{"compound": "Ni6AlB3", "space_group": "Cmc21", "method": "DFT (r2SCAN)", "states at the Fermi level per eV per atom of its element (Ni 3d)": 0.47, "states at the Fermi level per eV per atom of its element (Al 3p)": 0.24, "states at the Fermi level per eV per atom of its element (B 2p)": 0.23}
{"compound": "C18H15N3O", "space_group": "P-1, triclinic", "method": "r2SCAN+rVV10", "nearest neighbours (C–H) [Å]": 1.08, "nearest neighbours (C–O) [Å]": 1.23, "nearest neighbours (C–C) [Å]": 1.37, "nearest neighbours (C–N) [Å]": 1.37}
{"compound": "Rb2BaPu2O7", "space_group": "I4/mmm, tetragonal", "method": "r2SCAN+U", "volume [Å³/atom]": 17.9}
{"compound": "C8H7CdFO6", "space_group": "P-1, triclinic", "method": "r2SCAN+rVV10", "mean Bader basin volume (Cd) [Å³]": 14.8, "mean Bader basin volume (H) [Å³]": 3.5, "mean Bader basin volume (C) [Å³]": 8.6, "mean Bader basin volume (O) [Å³]": 16.3, "mean Bader basin volume (F) [Å³]": 16.2}